Simulation summary

When Ru2Pt [R32] is calculated with PBEsol, the cell volume per atom is 13.9 Å³ per atom. We ran mBEEF on hexagonal ordered EuCuSi0.5Ge0.5 [P-6m2, No. 187] and found that its magnetic moment is 2.24 Bohr magnetons per atom. We ran PBEsol on triclinic ordered Mg0.5Cd0.5GeP1.5As0.5 [P1, No. 1] (under uniaxial strain of +4.5% in the [010] direction) (remark: without LO-TO splitting) and found that its highest-frequency Γ mode without LO–TO splitting is 366 1/cm. When ZnZrO3 [Pnma] is calculated with r²SCAN, the calculated minimum direct band gap is 3.792 eV.